Simulation summary

## tetragonal Cd2SiO4 (space group I4/mmm)
DFT-r2SCAN results
remark: doubtful: it includes the strain energy of another functional's geometry
formation energy from the elements: -1.76 eV atom⁻¹

## TaNbN2 (space group Cm)
MACE-MPA-0 (machine-learned potential) results
formation energy from the elements: -1.09 eV atom⁻¹